TiNbVBi in I4/mmm
functional: AM05
density of states within about 0.4 eV of the Fermi energy: 0.875 states/eV per atom

In3SbSe2 in Fmmm
functional: r2SCAN
density of states within about 0.4 eV of the Fermi energy: 0.307 states/eV per atom